First-principles data

Compound & Method & Remark & Rate per path of hopping in the easiest direction (25 °C) [s⁻¹] & Rate per path of hopping in the easiest direction (100 °C) [s⁻¹] & Rate per path of hopping in the easiest direction (250 °C) [s⁻¹] & Rate per path of hopping in the easiest direction (400 °C) [s⁻¹] \\
\hline
single Mn atom adsorbed on Mo(110) at a biaxial strain of −1.5% & transition-state theory on RPBE with r²SCAN+rVV10's prefactor & not checked against measurements & 1.1e+08 & 8.1e+08 & 7.8e+09 & 2.7e+10 \\
isolated Mo_ad on Pt(111) (biaxial tension, ε = 1.5%) & transition-state theory on RPBE with PBEsol's prefactor & not checked against measurements & 11000 & 600000 & 5.9e+07 & 7.5e+08 \\